{"compound": "HoNi9In2", "space_group": "P4/mbm", "method": "DFT (r2SCAN)", "partial DOS of Ho 5d states at E_F per eV and Ho atom": 0.30, "partial DOS of Ni 3d states at E_F per eV and Ni atom": 0.82, "partial DOS of In 5s states at E_F per eV and In atom": 0.060, "partial DOS of In 5p states at E_F per eV and In atom": 0.24}
{"compound": "Cl6 Cs1 Np1", "space_group": "R-3m", "method": "r2SCAN+rVV10 shifted to the HSE06 gap", "n(0)": 1.84, "high-frequency dielectric constant ε_∞": 3.37, "real part of the complex refractive index at 589 nm": 1.90, "birefringence Δn at long wavelengths": 0.048, "birefringence at 589 nm": 0.061, "absorption threshold for vertical transitions at α = 1 μm⁻¹ [eV]": 3.23}
{"compound": "Ag1 Al4 Ca2 Cu3", "space_group": "P-4m2", "method": "DFT (r2SCAN)", "mean atoms-in-molecules (AIM) charge on Ca [e]": 1.38, "mean atoms-in-molecules (AIM) charge on Cu [e]": -1.77, "mean atoms-in-molecules (AIM) charge on Ag [e]": -1.45, "mean atoms-in-molecules (AIM) charge on Al [e]": 1.00}
{"compound": "BaIn2Te2S2", "space_group": "Cccm", "method": "r2SCAN+rVV10 shifted to the HSE06 gap", "theoretical offset of the absorption onset above the band gap [eV]": 0.30, "absorption threshold for vertical transitions at α = 10 μm⁻¹ [eV]": 3.00, "direct optical absorption coefficient α at λ = 589 nm [per μm]": 0.00, "η_max of an ideal 0.5 μm thick solar cell (direct transitions only) [%]": 6.3}